Task: estimate the r2SCAN with spin–orbit coupling result for mobile electrons in GeNb2O6 (Cc).
Answer: largest ratio of power factor to scattering time at 300 K 15 ×10¹⁰ W/(m K² s), largest ratio of power factor to scattering time at 600 K 20 ×10¹⁰ W/(m K² s) and largest ratio of power factor to scattering time at 900 K 22 ×10¹⁰ W/(m K² s)

Task: estimate the r2SCAN with spin–orbit coupling result for p-type carriers in Bi3(TeO6)(BO3) (P63).
Answer: largest ratio of power factor to scattering time at 300 K 9.2 ×10¹⁰ W/(m K² s), largest ratio of power factor to scattering time at 600 K 17 ×10¹⁰ W/(m K² s) and largest ratio of power factor to scattering time at 900 K 22 ×10¹⁰ W/(m K² s)

Task: estimate the HSE06 with spin–orbit coupling result for p-type carriers in La2Si2O7 (C2/m).
Answer: largest ratio of power factor to scattering time at 300 K 13 ×10¹⁰ W/(m K² s), largest ratio of power factor to scattering time at 600 K 20 ×10¹⁰ W/(m K² s) and largest ratio of power factor to scattering time at 900 K 21 ×10¹⁰ W/(m K² s)

Q: What does r2SCAN with spin–orbit coupling give for mobile electrons in CaV2O2F8 (C2/m) (remark: The electrons are so heavy that they may hop rather than move in bands, which the calculation assumes)?
A: The largest ratio of power factor to scattering time at 300 K is 7.2 ×10¹⁰ W/(m K² s), the largest ratio of power factor to scattering time at 600 K is 5.7 ×10¹⁰ W/(m K² s) and the largest ratio of power factor to scattering time at 900 K is 4.2 ×10¹⁰ W/(m K² s).

Q: What does r2SCAN with spin–orbit coupling give for mobile electrons in ordered InSe0.5S0.5 (P3m1) (remark: The undoped crystal's own electrons and holes change the coefficient by 10 μV/K or more up to 10¹⁸ per cm³ at 900 K, and the second set's often at heavier doping and lower temperature too. Those values hang on the gap, and on giving electrons and holes the same relaxation time. r2SCAN usually makes a gap too narrow. HSE06 gives these bands a gap of 1.04 eV)?
A: The largest ratio of power factor to scattering time at 300 K is 6.5 ×10¹⁰ W/(m K² s), the largest ratio of power factor to scattering time at 600 K is 22 ×10¹⁰ W/(m K² s) and the largest ratio of power factor to scattering time at 900 K is 41 ×10¹⁰ W/(m K² s).

Task: estimate the r2SCAN with spin–orbit coupling result for holes in YBi(BO3)2 (R-3).
Answer: largest ratio of power factor to scattering time at 300 K 28 ×10¹⁰ W/(m K² s), largest ratio of power factor to scattering time at 600 K 43 ×10¹⁰ W/(m K² s) and largest ratio of power factor to scattering time at 900 K 45 ×10¹⁰ W/(m K² s)

Task: estimate the r2SCAN with spin–orbit coupling result for p-type carriers in CsHgBr3 (P3121).
Answer: largest ratio of power factor to scattering time at 300 K 7.5 ×10¹⁰ W/(m K² s), largest ratio of power factor to scattering time at 600 K 8.1 ×10¹⁰ W/(m K² s) and largest ratio of power factor to scattering time at 900 K 7.8 ×10¹⁰ W/(m K² s)

Q: What does HSE06 with spin–orbit coupling give for electrons in Na5ReO6 (C2/m)?
A: The largest ratio of power factor to scattering time at 300 K is 12 ×10¹⁰ W/(m K² s), the largest ratio of power factor to scattering time at 600 K is 18 ×10¹⁰ W/(m K² s) and the largest ratio of power factor to scattering time at 900 K is 17 ×10¹⁰ W/(m K² s).